First-principles data

We ran GGA-PBE on SrPbRu2O6 (I-42m) and found that its density of states within about 0.2 eV of the Fermi energy is 0.480 states/eV per atom, its spin polarization around the Fermi energy is -34.34 % and its maximum spin magnetic moment on a single atom is 0.975 Bohr magnetons.
We ran LDA on RuCoAl2 (P4/mmm) (constrained to the RuRhAl2 lattice) and found that its density of states within about 0.2 eV of the Fermi energy is 0.628 states/eV per atom, its mean magnitude of the group velocity on the Fermi surface is 3.892 10⁵ m/s and its maximum spin magnetic moment on a single atom is 0.000 Bohr magnetons.